Computed values

Calculations on ZrCp(NMe2)3 adsorbed on fluorinated β-Ga2O3(010), with 2.9 terminal F and 8.7 bridging F per nm² (undissociated, 0.73 molecules/nm²) with RPBE-D3//r2SCAN+rVV10 (remark: not checked against measurements; the surface is metastable, as it has a lower form; a bond of the surface opens) yield an adsorption energy (negative if bound) of -2.61 eV.

Calculations on HCHO adsorbed on Mo(110) precovered with 1.1 PhMe per nm² (cell cross-section 1.75 nm^2) with r2SCAN+rVV10//rev-vdW-DF2 (remark: the same calculation in rev-vdW-DF2 missed its lab check on clean surfaces) yield an adsorption energy (negative if bound) of -2.69 eV.

With RPBE//rev-vdW-DF2, we obtain for adsorbed NO on Rh(111) with preadsorbed Cl at 6.0 atoms/nm² (cell cross-section 1.01 nm^2) (remark: the same calculation in rev-vdW-DF2 missed its lab check on clean surfaces) an adsorption energy (negative if bound) of -1.54 eV and a change in adsorption energy from the clean surface (positive if weaker) of 0.47 eV.

With RPBE//rev-vdW-DF2, we obtain for Ru(C6H6)(tmm) adsorbed on Ru(0001) precovered with 7.5 NH per nm² (1.59 nm² cell, tmm: trimethylenemethane) (remark: the same calculation in rev-vdW-DF2 missed its lab check on clean surfaces; the layer has a lower arrangement that the search missed) an adsorption energy (negative if bound) of 1.36 eV and a change in adsorption energy from the clean surface (positive if weaker) of 1.18 eV.

Calculations on BH₃ adsorbed on Ir(111) precovered with 2.5 Me-amd per nm² (1.61 nm² cell, Me-amd: N,N'-dimethylacetamidinate) with r2SCAN+rVV10//rev-vdW-DF2 (remark: the same calculation in rev-vdW-DF2 missed its lab check on clean surfaces) yield an adsorption energy (negative if bound) of -2.99 eV.

With r2SCAN+rVV10, we obtain for SiH(NMe2)3 adsorbed on aminated monoclinic HfO2(001), with 3.8 bridging NH2 and 3.8 bridging OH per nm² (undissociated, 0.95 molecules/nm²) (remark: not checked against measurements; the surface is metastable, as it has a lower form) an adsorption energy (negative if bound) of -0.90 eV.

With r2SCAN+rVV10//rev-vdW-DF2, we obtain for CH3 adsorbed on Al/Ni-terminated NiAl(110) precovered with 7.5 CH3 per nm² (0.94 nm² cell) (remark: the same calculation in rev-vdW-DF2 missed its lab check on clean surfaces; the layer rearranges into a lower form than its reference) an adsorption energy (negative if bound) of -1.84 eV and a change in adsorption energy from the clean surface (positive if weaker) of -0.15 eV.